DFT results

Task: estimate the BLYP result for HfAg₂ intermetallic in #129 (at 7.5 GPa) (remark: without LO-TO splitting).
Answer: maximum zone-center phonon frequency (no LO-TO splitting) 173 1/cm

Q: What does DFT-PBEsol give for Be₂CdZnSe₂S₂ in #5?
A: The atomic volume is 19.2 A^3/atom.

Q: What does DFT-PBEsol give for the sodium aluminum gallium selenide Na₂AlGaSe₄ in #82?
A: The ΔH_f is -0.92 eV atom⁻¹.

Task: estimate the hybrid DFT (HSE06) result for Ca₂OSe in #122.
Answer: calculated energy band gap 3.59 eV

Q: What does DFT (r2SCAN) give for ordered Ga₀.₂₅Al₀.₇₅N in #156 (-1.2% uniaxial strain along [0001])?
A: The average strain perpendicular to the loading direction is 0.239 %.

Q: What does PET-MAD-S 1.6 (machine-learned potential) give for Hg₄ZnS₂Te₃ in #160?
A: The bulk modulus B is 44 GPa.

Q: What does DFT-PBEsol give for Ta₈In intermetallic in #139 (on the lattice of Ta8Al)?
A: The mean density of states in a window of roughly ±0.2 eV centred on E_F is 0.942 states/eV per atom.

Q: What does hybrid DFT (HSE06) give for the zirconium titanium hafnium oxide Zr₂TiHfO₈ in #44?
A: The ΔH_f is -3.52 eV atom⁻¹.

Task: estimate the PET-OMAD-S (machine-learned potential) result for MgPtZnIn in F-43m.
Answer: ΔH_f -0.36 eV atom⁻¹

Q: What does Stillinger-Weber (force field) give for wurtzite CdS (+1.5% uniaxial strain along [1-100], other dimensions held)?
A: The strain-induced change in total energy is 2.037 meV atom⁻¹ and the uniaxial stress (tension positive) is 1.749 GPa.

Q: What does DFT-PBEsol give for the copper indium scandium oxide Cu₃In₂ScO₆ in #12 (remark: doubtful)?
A: The average high-frequency dielectric constant is 5.720 and the long-wavelength index of refraction (isotropic average) is 2.392.

Q: What does DD-RSH-CAM give for zinc-blende AlN (+1.5% uniaxial strain along [001])?
A: The calculated energy band gap is 5.39 eV.
Experiment gives unstrained AlN (zincblende, F-43m) a band gap of 5.34 eV.

Q: What does DFT (r2SCAN) give for CoNi2In3 in P4/mmm?
A: The lowest zone-center optical phonon frequency (negative if imaginary) is 83.50 1/cm.

Task: estimate the MVS result for ordered PtI₀.₅Br₁.₅ in #1 (-1% biaxial strain in the (001) plane).
Answer: calculated energy band gap 1.89 eV

Task: estimate the hybrid DFT (HSE06) result for L12 TaRh₃ (+2.25% shear strain between [110] and [001]).
Answer: lowest zone-center optical phonon frequency (negative if imaginary) 118.2 1/cm

Q: What does hybrid DFT (HSE06) give for Cd₃Hg₂S₄Te in #44?
A: The m_e* is 0.10 m0.

Q: What does DFT (r2SCAN) give for Mg2PtGaO6 in R3?
A: The mean density of states in a window of roughly ±0.4 eV centred on E_F is 0.442 states/eV per atom.

Task: estimate the PET-MAD-S 1.6 (machine-learned potential) result for Pb₃GeSe₄ in #166.
Answer: G_Hill 25.48 GPa, polycrystalline Young's modulus (Hill) 65.36 GPa, C11 82.40 GPa, C12 27.30 GPa, C13 39.86 GPa and C33 72.29 GPa

Task: estimate the DFT (r2SCAN) result for In₃Al₃GaSbAs₆ in #8.
Answer: atomic volume 25.9 A^3/atom

Task: estimate the DFT (r2SCAN) result for Al4NAs3 in Amm2 (+2% biaxial strain in the (010) plane).
Answer: length of lattice vector a 3.859 Å, b-axis lattice constant 7.523 Å, c 10.88 Å, mass density 3.647 g/cm³, nearest-neighbor distance averaged over all atoms 2.202 Å and shortest bond length from As to its first coordination sphere 2.361 Å

Task: estimate the OFR2 result for the cadmium lanthanum oxide CdLa₃O in #221 (+2% uniaxial strain along [110]) (remark: doubtful).
Answer: mean density of states in a window of roughly ±0.2 eV centred on E_F 0.667 states/eV per atom

Q: What does r2SCAN+rVV10 give for MgHg2S3 in Cc?
A: The atomic volume is 24.5 A^3/atom.

Task: estimate the r2SCAN+rVV10 result for the manganese nickel selenide MnNiSe₂ in #115 (remark: doubtful: it relaxed to a cell whose proportions differ from the given one's by over 8%).
Answer: bulk modulus B 25 GPa

Task: estimate the PET-OMat-S (machine-learned potential) result for Pd2Cu2Zn in I4/mmm.
Answer: C44 87.30 GPa, polycrystalline Poisson's ratio ν (Hill average) 0.355, longitudinal wave velocity of the polycrystalline aggregate 4.568 km s⁻¹, polycrystalline transverse sound velocity 2.163 km s⁻¹ and Debye temperature from elastic wave velocities 303.8 K